Computed values

## Rb3Cl2Br in P-3m1
optB88-vdW results
remark: without LO-TO splitting
top zone-centre optical mode: 124 cm⁻¹

## ZrCl4 (zirconium tetrachloride) in P2/c, (010) in-plane biaxial strain of -0.75%
PBE+D3(BJ) results
remark: without LO-TO splitting
top zone-centre optical mode: 398 cm⁻¹

## L10 VIr
PBE results
remark: without LO-TO splitting
top zone-centre optical mode: 238 cm⁻¹

## Fe3Ni3Cd2C2 in P4mm
PET-OMat-S (machine-learned potential) results
remark: without LO-TO splitting
top zone-centre optical mode: 610 cm⁻¹